Calculations on 1,5-cyclooctadiene adsorbed on Rh(100) (cod: 1,5-cyclooctadiene) with rev-vdW-DF2 yield a shortest interfacial C–Rh bond, adsorbate C to surface Rh of 2.12 Å and a longest carbon-carbon bond length in the adsorbate of 1.54 Å.